With r2SCAN + T-matrix, we obtain for Na at an interstitial site in c-boron monoarsenide (in the q = +1 charge state) (remark: not checked against measurements) a lowest resonant phonon-scattering frequency (sharp or broad, from the scattering phase shifts) of 7.9 THz.

With PBEsol (partly with r2SCAN force constants) + T-matrix, we obtain for Hf on Ga's site in ZnInGaO4 [R3m] (ordered model, charge +1) (remark: not checked against measurements; the defect's scattering is probably a little low; a charged defect's resonance can depend on the cell's size; the real, disordered material conducts heat much less well) a lowest resonant phonon-scattering frequency (sharp or broad, from the scattering phase shifts) of 2.9 THz.

Calculations on an Au-for-Ga substitution in monoclinic gallium sesquioxide (octahedral Ga site, neutral charge state) with HSE06 (partly with r2SCAN force constants) + T-matrix (remark: not checked against measurements) yield a lowest resonant phonon-scattering frequency (sharp or broad, from the scattering phase shifts) of 3.2 THz.

Calculations on interstitial Mg in diamond cubic Si [Fd-3m] (charge +2) with r2SCAN + T-matrix (remark: not checked against measurements) yield a lowest resonant phonon-scattering frequency (sharp or broad, from the scattering phase shifts) of 7.2 THz.

With HSE06 (partly with r2SCAN force constants) + T-matrix, we obtain for B at an interstitial site in diamond (carbon) (uncharged, spin magnetic moment 1 μ_B) (remark: not checked against measurements; leaves out scattering by the defect's spin or reorientation; from a small supercell, whose images affect the defect strongly) a lowest resonant phonon-scattering frequency (sharp or broad, from the scattering phase shifts) of 10 THz.

With r2SCAN + T-matrix, we obtain for a Hf-for-C substitution in 3C-carborundum [F-43m] (neutral charge state, relaxed off-site Hf, interstitial-vacancy-like configuration) (remark: not checked against measurements) a lowest resonant phonon-scattering frequency (sharp or broad, from the scattering phase shifts) of 3.0 THz.

Calculations on a vanadium-for-Si substitution in zinc-blende GeSi [F-43m] (ordered model, q = -1, spin moment 2 μ_B) with HSE06 (partly with r2SCAN force constants) + T-matrix (remark: not checked against measurements; leaves out scattering by the defect's spin or reorientation; from a small supercell, whose images affect the defect strongly; the real, disordered material conducts heat much less well) yield a lowest resonant phonon-scattering frequency (sharp or broad, from the scattering phase shifts) of 2.4 THz.

Calculations on a F-for-P substitution in zinc-blende aluminum monophosphide [F-43m] (q = +2, with off-site relaxation of the fluorine atom) with PBEsol (partly with r2SCAN force constants) + T-matrix (remark: not checked against measurements; the defect's scattering is probably a little low; a charged defect's resonance can depend on the cell's size) yield a lowest resonant phonon-scattering frequency (sharp or broad, from the scattering phase shifts) of 6.0 THz.

With HSE06 (partly with r2SCAN force constants) + T-matrix, we obtain for Hf on Al's site in alpha-Al2O3 [R-3c] (neutral, 1 unpaired electron) (remark: not checked against measurements; leaves out scattering by the defect's spin or reorientation; the force constants are rough) a lowest resonant phonon-scattering frequency (sharp or broad, from the scattering phase shifts) of 2.9 THz.

Calculations on W on Al's site in zinc-blende AlAs [F-43m] (charge +1, 2 unpaired electrons) with HSE06 (partly with r2SCAN force constants) + T-matrix (remark: not checked against measurements; the defect's scattering is probably a little low; a charged defect's resonance can depend on the cell's size; leaves out scattering by the defect's spin or reorientation) yield a lowest resonant phonon-scattering frequency (sharp or broad, from the scattering phase shifts) of 2.0 THz.

Calculations on an As-for-O substitution in m-zirconium(IV) oxide (O site with CN = 3, charge q = +5, As off-site after optimization, akin to a close interstitial–vacancy pair) with PBEsol (partly with r2SCAN force constants) + T-matrix (remark: not checked against measurements; the defect's scattering is probably a little low; a charged defect's resonance can depend on the cell's size; the host's anharmonic force constants fit less well than usual) yield a lowest resonant phonon-scattering frequency (sharp or broad, from the scattering phase shifts) of 1.9 THz.

With PBEsol (partly with r2SCAN force constants) + T-matrix, we obtain for Zn at an interstitial site in zinc-blende indium monoarsenide [F-43m] (in the q = +2 charge state) (remark: not checked against measurements; the defect's scattering is probably a little low; a charged defect's resonance can depend on the cell's size; the host's gap nearly or wholly closes in this functional) a lowest resonant phonon-scattering frequency (sharp or broad, from the scattering phase shifts) of 2.2 THz.

Calculations on K on In's site in zinc-blende InP [F-43m] (charge -2, K relaxed off the site) with HSE06 (partly with r2SCAN force constants) + T-matrix (remark: not checked against measurements; the defect's scattering is probably a little low; a charged defect's resonance can depend on the cell's size) yield a lowest resonant phonon-scattering frequency (sharp or broad, from the scattering phase shifts) of 1.5 THz.

Calculations on a P-for-Sn substitution in rutile tin(IV) oxide (in the q = +1 charge state) with HSE06 (partly with r2SCAN force constants) + T-matrix (remark: not checked against measurements; the defect's scattering is probably a little low; a charged defect's resonance can depend on the cell's size) yield a lowest resonant phonon-scattering frequency (sharp or broad, from the scattering phase shifts) of 4.6 THz.

With PBEsol (partly with r2SCAN force constants) + T-matrix, we obtain for a Hf-for-Si substitution in β-trisilicon tetranitride (in the q = -2 charge state) (remark: not checked against measurements; the defect's scattering is probably a little low; a charged defect's resonance can depend on the cell's size; this method makes the pure crystal's conductivity far too high) a lowest resonant phonon-scattering frequency (sharp or broad, from the scattering phase shifts) of 2.9 THz.

With PBEsol (partly with r2SCAN force constants) + T-matrix, we obtain for an Al-for-Mg substitution in magnesium monoxide (MgO) [Fm-3m] (in the q = +1 charge state) (remark: not checked against measurements; the defect's scattering is probably a little low; a charged defect's resonance can depend on the cell's size) a lowest resonant phonon-scattering frequency (sharp or broad, from the scattering phase shifts) of 9.8 THz.